Calculated properties

At the binary-encounter-Bethe (BEB) theory on Hartree-Fock orbitals with an ωB97M-V threshold level, gaseous TaCl5(py) (name: pentachloro(pyridine)tantalum) (remark: not checked against measurements; Hartree-Fock's electronic state may differ from DFT's) shows a total electron-impact ionization cross section at 100 eV of 28.9 Å², a total electron-impact ionization cross section at 200 eV of 22.9 Å², a total electron-impact ionization cross section at 500 eV of 13.4 Å² and a total electron-impact ionization cross section at 1000 eV of 8.10 Å². According to binary-encounter-Bethe (BEB) theory on Hartree-Fock orbitals with an ωB97M-V threshold, gaseous SF2 (name: sulfur difluoride) (remark: not checked against measurements) has a total electron-impact ionization cross section at 100 eV of 4.86 Å², a total electron-impact ionization cross section at 200 eV of 4.26 Å², a total electron-impact ionization cross section at 500 eV of 2.72 Å² and a total electron-impact ionization cross section at 1000 eV of 1.71 Å².